Computed values

We ran mBJ on a neutral Si antisite on the Ge site (Si_Ge) (site 1 of 2) in Ge₃SiO₈ (C2) (simulation box of 24 atoms) and found that its theoretical width of the largest electronic gap close to E_F is 6.681 eV and its theoretical HOMO-LUMO gap is 6.681 eV.